Computed values

Crystal & Symmetry & System & Method & Atomic volume [A^3/atom] \\
\hline
NbW7 & P4/mmm & at 12 GPa & OFR2 & 15 \\
AuPF6 & Fm-3m & - & LDA & 16 \\